Computed values

| Formula | Symmetry | Method | Lowest Γ-point phonon frequency excluding acoustic modes (imaginary reported as negative) [cm^-1] |
|---|---|---|---|
| WC | P63mc | DFT-PBEsol | 20.83 |
| SnSi3O8 | Fmm2 | rigid-ion Morse (force field) | -55.46 |